Simulation summary

CaSbO2Cl [P2_1/m], biaxial ε∥ = -2%, (001) plane by DFT-r2SCAN -> ΔE vs. the undeformed cell 4.475 meV/atom, avg. in-plane stress (+ = tension) -1.905 GPa
NbV3Au3 [P6mm] by DFT-r2SCAN (remark: not the ground state; doubtful: two programs disagree under PBEsol) -> ΔH_mix relative to Nb4Au3 (P6/mmm) and V4Au3 (P6/mmm) 57.45 meV/atom
SiCN2 [Pmn2_1], biaxial ε∥ = +1%, (001) plane by DFT-r2SCAN (remark: without LO-TO splitting) -> maximum zone-center phonon frequency (no LO-TO splitting) 1178 cm^-1
CaRhPtO6 [P312] by DFT-PBEsol -> elastic stiffness coefficient c13 73.18 GPa, elastic stiffness coefficient c33 95.62 GPa, elastic stiffness coefficient c44 46.26 GPa, highest spin moment of any atom 0.862 Bohr magnetons, Poisson's ratio (Voigt–Reuss–Hill average) 0.316, longitudinal wave speed cL in a polycrystal 5.074 km/s
Sr3ZnN2O [P4/mmm] by DFT-HSE06 -> theoretical minimum vertical band gap 1.887 eV
Cs2KAlH6 [Fm-3m] by DFT-r2SCAN (remark: doubtful) -> harmonic average of the effective mass of holes over crystal directions 7.209 m_0
Ag2CuRu [P4mm] by DFT-HSE06 -> volume per atom 15.0 A^3/atom
Pb2Zn3S3Se2 [R3m] by r2SCAN+rVV10+SOC -> volume per atom 25.4 A^3/atom
NiPt5Fe2 [I4/mmm], biaxial ε∥ = -2.4%, (001) plane by MACE-MPA-0 (machine-learned potential) -> ΔE vs. the undeformed cell 19.10 meV/atom, avg. in-plane stress (+ = tension) -9.340 GPa
MnCo2Sn [Fm-3m], +3% biaxial strain in the (001) plane by DFT-HSE06 -> theoretical bandgap energy 0.00 eV
Ga2AlPAs2 [P3m1] by PET-OMat-S (machine-learned potential) -> bulk modulus B0 66 GPa
In3Al2N4Sb [Imm2] by PET-OMat-S (machine-learned potential) (remark: without LO-TO splitting) -> maximum zone-center phonon frequency (no LO-TO splitting) 646 cm^-1